Simulation summary

At the r2SCAN+rVV10 level, the band of the bend of OH bonded to three Mo (the higher in wavenumber of 2 such; one mode per cell) at the reacting site after the step H2O → OH* + H* (H2O dissociates at a bond to H) on uncovered (110) face of molybdenum (1.1 nm² cell) (remark: such values missed their lab check in r2SCAN+rVV10; the product may have lower forms) shows a harmonic frequency of 601 cm^-1 and a harmonic frequency with H replaced by D of 459 cm^-1.

According to r2SCAN molecular dynamics, one impact of a neutral 25 eV He atom on W(100) without adsorbates (incident along the normal, on a line that passes 1.45 Å from W at the top and 1.70 Å from W at the top, slab at 0 K) (remark: not checked against measurements; one trajectory, not a mean) has a N_broken, slab bonds still broken between remaining atoms after relaxing of 0.00.

According to LDA on r2SCAN+rVV10 geometries, an MFM capacitor at V = 0 (film: Pca21 HfO2 (111), both electrodes: Ru (0001)) (6 cation planes thick, hcp Ru strained to fit the film, abrupt single-domain model, polarization counted from cubic fluorite, with 1 O removed for each outermost cation at its top interface, polarized toward the top interface) (remark: the same calculation in HSE06 missed its lab check) has an E_C − E_F at the interface that the polarisation points away from of 1.62 eV, an E_C − E_F at the interface that the polarisation points towards of 1.31 eV, a depth of the valence-band maximum below the electrode Fermi level (P away from the interface) of 2.62 eV and a hole Schottky barrier height with polarization pointing toward the interface of 2.93 eV.

According to r2SCAN+rVV10, the reaction Si3H8(g) → Si3H7* + H* (dissociative adsorption; Si3H7 goes to the Si rest atom and H to the Si adatom) at an adatom and the nearest rest atom (bare Si and bare Si) on clean Si(111)-2×2 adatom surface (1.54 nm² cell) has a ZPE contribution to the surface reaction barrier E_a, referenced to the adsorbed reactant of -0.07 eV, a zero-point vibrational energy (ZPVE) correction to the TS energy, relative to the separated reactants of -0.05 eV, a zero-point vibrational energy (ZPVE) correction to the adsorption energy of the reactant before it reacts of 0.02 eV and a zero-point correction to ΔE_rxn, from the separated reactants to the product of 0.04 eV.

At the r2SCAN with a full core hole level, an O atom (neighbours Ga at 1.85 Å (which has 4 O), Ga at 1.90 Å (4 O), Zn at 1.92 Å (4 O); 2.28 Å from the defect) at an O vacancy (charge 0; the missing O was bonded to 1 In, 1 Ga and 2 Zn; nearest metals In at 1.5 Å, Zn at 1.8 Å, Ga at 2.0 Å, Zn at 2.5 Å and Ga at 3.6 Å) in amorphous indium gallium zinc oxide with an atomic ratio of In:Ga:Zn = 1:3:2 (remark: such values missed their lab check; a learned potential made the glass) shows a change in oxygen K-edge X-ray absorption onset energy from that of the same atom without the defect of -0.10 eV and an O K-edge NEXAFS centroid shift referenced to the same atom without the defect of -0.17 eV.

According to r2SCAN+rVV10//rev-vdW-DF2, CHCHCH(ads) → CHCHC(ads) + H(ads) on the Rh(100) surface (remark: the same calculation in rev-vdW-DF2 missed its lab check) has a transition-state energy relative to the adsorbed reactant of 0.82 eV.

At the transition-state theory on rev-vdW-DF2//r2SCAN+rVV10 level, the ligand transfer F* + TiCl4 → Cl* + TiFCl3, which hands Cl to the added Al atom (originally bonded to 5 F; already with 1 Cl in place of as many F) on α-AlF3(01-12) with one added AlF3 unit (1.92 nm² cell) (remark: r2SCAN+rVV10 missed its lab check on barriers; a higher saddle may lie on the way; a lower path may exist; the barrier may be largely the molecule's release from another site; the products lie above the transition state) shows a log10 of the reaction rate per free site (s⁻¹) from the gas at 1 Torr and 250 °C of -0.2, a log10 of the reaction rate per free site (s⁻¹) from the gas at 1 Torr and 350 °C of 0.3, a log10 k_ads→TS (s⁻¹) at 150 °C, adsorbed state as reactant of -2.3, a log10 k_ads→TS (s⁻¹) at 250 °C, adsorbed state as reactant of 1.1 and a log10 k_ads→TS (s⁻¹) at 350 °C, adsorbed state as reactant of 3.4.

According to r2SCAN+rVV10, an orthorhombic (Pca2_1) Hf0.5Zr0.5O2(001) ferroelectric capacitor with O-terminated IrO2(100) electrodes at zero bias (8 cation planes thick, ordered alloy, rutile IrO2 strained to fit the film, abrupt single-domain model, polarization counted from cubic fluorite, with 1/2 O added and 1/2 H added for each outermost cation at its top interface, polarized away from the top interface, at the interface that the polarization points away from) (remark: not checked against measurements; the film reconstructed here) has a number of contacts per unit area between film Zr and electrode O atoms of 2.5 per nm², a closest Zr(film)···O(electrode) contact of 2.30 Å, an average Zr(film)–O(electrode) contact distance of 2.45 Å, a number of contacts per unit area between film Hf and electrode Ir atoms of 6.3 per nm², a closest Hf(film)···Ir(electrode) contact of 2.97 Å and an average Hf(film)–Ir(electrode) contact distance of 3.54 Å.

At the r2SCAN on HSE06 geometries level, the Mg_Al–S_N pair in wurtzite AlN (charge +1, spin 1/2, about Cs symmetry, nucleus: Mg with 4 N at 1.97 to 2.41 Å and 1 S at 2.35 Å, part of the defect, 2.12 Å from the atom with the most spin) (remark: the isotropic part lacks core polarization) shows a ²⁵Mg Fermi contact term a_iso of 3.04 MHz and an anisotropic ²⁵Mg hyperfine coupling constant b (A∥ = a + 2b) of -1.93 MHz.

According to HSE06 on r2SCAN geometries, an In atom (with a share of the trapped electrons; neighbours O at 2.14, 2.16, 2.17 and 2.28 Å; nearest metal In at 2.95 Å; 1.53 Å from the defect) at an O vacancy with one H 3.4 Å away (charge -1; as H on metal; the missing O was bonded to 2 In, 1 Ga and 1 Zn; the metals nearest to the vacant site are In at 1.5 Å, In at 1.8 Å, In at 2.6 Å, In at 2.8 Å and Ga at 3.4 Å) in amorphous indium gallium zinc oxide with an atomic ratio of In:Ga:Zn = 2:3:1 (remark: such values missed their lab check, which had only other elements; a learned potential made the glass; metals trap two of the electrons, and in HSE06 such forms are almost never as stable as charge +1) has a ¹¹⁵In quadrupolar coupling constant C_Q of -101 MHz and an asymmetry parameter η of the electric field gradient tensor of 0.78.

At the LAK on r2SCAN geometries level, an H atom (of a hydroxyl; nearest O at 0.999 and 1.70 Å; its O has Ga at 1.87 Å (which has 4 O), In at 2.19 Å (5 O)) at interstitial H (charge +1; as a hydroxyl; nearest metals Ga at 2.4 Å, In at 2.6 Å, Ga at 2.7 Å, Ga at 2.9 Å and Ga at 3.0 Å) in a-InGaO (In:Ga = 1:5) (remark: such values missed their lab check, which had only other elements; a learned potential made the glass) shows a ²H quadrupolar coupling constant (C_Q) of 0.193 MHz and an asymmetry parameter η of the electric field gradient tensor of 0.16.

According to RPBE//rev-vdW-DF2, the reaction O2* → 2 O* on Ir(211) precovered with 1.6 (MeCp) per nm² (1.82 nm² cell) (remark: no saddle was found on the path) has a proposed-path peak energy vs. separately adsorbed products of 2.54 eV.

According to ωB97M-V/SMD//B3LYP-D4, hydrolysis of the Si–N bond in the silicon nitride cluster model Si(NHSiH3)(NH2)2-NHSiH3 by water in aqueous solution (3 further explicit waters, in pure water, associative path) (remark: this method missed its lab check) has a G(INT4, adduct) − G(separated reactants) at 25 °C of 13.2 kJ mol⁻¹ and a G(fifth intermediate, adduct) − G(separated reactants) at 25 °C of 18.1 kJ mol⁻¹.

According to r2SCAN-D4/SMD//B3LYP-D4, NH3-mediated hydrolytic Ge–Ge scission of GeH2(OH)-GeH3, a cluster model for germanium, in water (3 further explicit waters, etchant at 1 mol/L, associative path) (remark: this method missed its lab check) has a ΔG(separated reactants → reactant complex) at 25 °C of 17.4 kJ mol⁻¹, a G_rel of the 1st intermediate (adduct, T = 25 °C, referenced to separated reactants) of 47.1 kJ mol⁻¹, a free energy of the Ge–Ge cleavage transition state TS2 at 25 °C relative to the reactants at infinite separation of 98.5 kJ mol⁻¹, a second-intermediate free energy referenced to the free reactants (bond broken, entering group bonded to the centre, 25 °C) of 81.7 kJ mol⁻¹, a Gibbs free energy of TS3 (H transfer) relative to the separated reactants at 25 °C of 92.4 kJ mol⁻¹ and a G(product complex) − G(separated reactants) at 25 °C of 12.9 kJ mol⁻¹.

According to PBEsol on rescaled r2SCAN geometries, a freestanding [110]-oriented nanowire, 0.46 nm in diameter, of Al2Sc (Fd-3m, no. 227) (5 atoms per repeat, as Al3Sc2, 300 K, current along the wire) (remark: not checked against measurements) has a G_ball (ΔE_F = -0.2 eV) of 1.55 G₀, a G_ball (ΔE_F = -0.1 eV) of 1.16 G₀, a G_ball (ΔE_F = +0.1 eV) of 1.33 G₀ and a G_ball (ΔE_F = +0.2 eV) of 1.36 G₀.

At the r2SCAN with half a core hole level, an O atom (neighbours Zn at 1.87 Å (which has 3 O), Zn at 2.06 Å (4 O), In at 2.23 Å (5 O), In at 2.30 Å (5 O); 3.11 Å from the defect) at an O vacancy (charge +2; the missing O was bonded to 2 In and 2 Zn; nearest metals Zn at 2.3 Å, In at 2.3 Å, In at 2.4 Å, Zn at 2.9 Å and Zn at 3.2 Å) in amorphous In-Ga-Zn oxide (In:Ga:Zn = 1:1:2) (remark: such values missed their lab check; a learned potential made the glass; includes a lasting rearrangement of the glass) shows a change in oxygen K-edge X-ray absorption onset energy from that of the same atom without the defect of 0.04 eV and an O K-edge NEXAFS centroid shift referenced to the same atom without the defect of -0.28 eV.

According to HSE06 on r2SCAN geometries, an extra Be atom in porous organosilicate dielectric (SiCOH) with 2 CH3 : 3 Si (charge 0, mean over cells' lowest sites) (remark: not checked against measurements; the glass is a bond-switching model) has a solution energy relative to a free Be atom of -3.10 eV.

According to r2SCAN, an O vacancy near the interface of SiO2 on Si0.75Ge0.25(001) strained to Si (5.7 Å into the amorphous SiO2 from interface 1, total charge 0, reaction: Si-Si + HF → Si-F + H-Si) (remark: one path at one site in one model; the reactants have a lower arrangement; not checked against measurements) has a formation energy of the initial state from the neutral site and gas-phase HF of -0.05 eV.

At the rev-vdW-DF2 level, an adsorbed H atom on the Si-terminated NiSi2(111) surface precovered with 5.2 Cl atoms/nm² (1.15 nm² cell) shows a q_ads (Bader) of -0.57 e, an adsorption-induced work function change of 0.04 eV and a highest unscaled harmonic adsorbate frequency ω_max of 2055 cm^-1.

At the HSE06 level, an O vacancy in amorphous In-Ga-Sn oxide (In:Ga:Sn = 4:1:1) (mean over 3 sites with 3 In + 1 Sn around the O site) (remark: a learned potential made the glass; not checked against measurements; the RPA puts such levels lower in energy; leaves out sites that trap nothing; some of its traps are shallow in r2SCAN, and may ionise in a larger cell) shows an E_c − ε(2+/0) of -0.48 eV, a (+2/0) charge transition level below the conduction band minimum, after any downhill hop in each charge state of -0.88 eV and a trap depth of ε(+2/0) below the CBM, no hop between the two charge states of -0.12 eV.

According to RPBE on r2SCAN geometries, a recoiling Ga atom in GaP (F-43m) (bonded to 4 P, 144-atom cell at 0 K, kicked about 3° off [111], 3° from pointing at a bonded neighbour, on a line that passes 0.1 Å from the P atom 2.4 Å ahead, one trajectory after a recoil of 14.3 eV) (remark: not checked against measurements) has a stored defect energy after relaxation of 6.21 eV.

At the r2SCAN with a full core hole level, an O atom (neighbours Ga at 1.86 Å (which has 4 O), Ga at 1.87 Å (4 O), Zn at 1.98 Å (4 O); 2.4 Å from the defect) at an O vacancy (charge +2; the missing O was bonded to 2 Ga and 1 Zn; nearest metals Zn at 1.7 Å, Ga at 2.2 Å, Ga at 2.6 Å, Ga at 3.1 Å and Zn at 3.1 Å) in a-GaZnO (Ga:Zn = 2:1) (remark: such values missed their lab check; a learned potential made the glass; includes a lasting rearrangement of the glass) shows a change in oxygen K-edge X-ray absorption onset energy from that of the same atom without the defect of 0.33 eV and an O K-edge NEXAFS centroid shift referenced to the same atom without the defect of -0.43 eV.

According to G0W0@ωB97X-D3(BJ)//ωB97X-D3(BJ), gaseous ZrCl2(OH) (name: dichloro(hydroxo)zirconium) (remark: not checked against measurements) has a binding energy of occupied level 7 counted down from the HOMO, degenerate levels counted once of 13.4 eV, a binding energy of occupied level 8 counted down from the HOMO, degenerate levels counted once of 17.7 eV, a binding energy of occupied level 9 counted down from the HOMO, degenerate levels counted once of 24.3 eV, a binding energy of occupied level 10 counted down from the HOMO, degenerate levels counted once of 30.7 eV, a binding energy of occupied level 11 counted down from the HOMO, degenerate levels counted once of 37.5 eV and a binding energy of occupied level 12 counted down from the HOMO, degenerate levels counted once of 38.3 eV.

At the rev-vdW-DF2 level, the reaction HfHCpCl* → HfCpCl* + H* on Hf/N-terminated HfN(100) (remark: this method missed its lab check) shows a transition-state energy relative to the adsorbed reactant of 1.00 eV.